First-principles data

Task: estimate the DFT-r2SCAN result for Cu2ZnGeSe4 in I-4.
Answer: hole effective mass in the heaviest direction 0.66 m_0, vertical energy spacing from the valence band edge to the next band below 0.08 eV, minimum CB to CB+1 separation ΔE_min around the CBM 1.53 eV, minimum energy spacing between the highest and second-highest valence bands near the band edge 0.00 eV and heavier-carrier mean m* 0.61 m_0

Q: What does r²SCAN+rVV10 give for PtSnS in Pca21?
A: The hole effective mass in the heaviest direction is 0.76 m_0, the vertical energy spacing from the valence band edge to the next band below is 0.73 eV, the minimum CB to CB+1 separation ΔE_min around the CBM is 0.26 eV, the minimum energy spacing between the highest and second-highest valence bands near the band edge is 0.19 eV and the heavier-carrier mean m* is 0.51 m_0.

Q: What does r²SCAN+rVV10 give for Cs2AuSbCl6 in Fm-3m?
A: The hole effective mass in the heaviest direction is 0.31 m_0, the vertical energy spacing from the valence band edge to the next band below is 1.11 eV, the minimum CB to CB+1 separation ΔE_min around the CBM is 2.76 eV, the minimum energy spacing between the highest and second-highest valence bands near the band edge is 1.01 eV, the maximum electron or hole effective mass over all directions is 0.31 m_0 and the larger of the electron and hole density-of-states effective masses is 0.93 m_0.

Task: estimate the r²SCAN+D4 result for BiCd2As3Cl4 in Pm (remark: or more).
Answer: hole effective mass in the heaviest direction 50 m_0

Task: estimate the r²SCAN+rVV10 result for Ruddlesden-Popper Ba2PbO4 in I4/mmm.
Answer: hole effective mass in the heaviest direction 1.98 m_0, vertical energy spacing from the valence band edge to the next band below 0.05 eV, minimum CB to CB+1 separation ΔE_min around the CBM 2.79 eV, minimum energy spacing between the highest and second-highest valence bands near the band edge 0.00 eV and heavier-carrier mean m* 1.97 m_0

Q: What does DFT-r2SCAN give for KSbS2 in C2/c?
A: The hole effective mass in the heaviest direction is 2.029 m_0, the vertical energy spacing from the valence band edge to the next band below is 0.63 eV and the maximum electron or hole effective mass over all directions is 4.11 m_0.

Task: estimate the r²SCAN+rVV10 result for TlAsO3 in R-3.
Answer: hole effective mass in the heaviest direction 0.90 m_0, vertical energy spacing from the valence band edge to the next band below 1.98 eV, minimum CB to CB+1 separation ΔE_min around the CBM 1.14 eV and minimum energy spacing between the highest and second-highest valence bands near the band edge 1.83 eV

Task: estimate the r²SCAN+rVV10 result for LiSbS2 in Pna21.
Answer: hole effective mass in the heaviest direction 0.68 m_0, vertical energy spacing from the valence band edge to the next band below 0.39 eV, minimum CB to CB+1 separation ΔE_min around the CBM 0.00 eV, minimum energy spacing between the highest and second-highest valence bands near the band edge 0.11 eV and heavier-carrier mean m* 0.39 m_0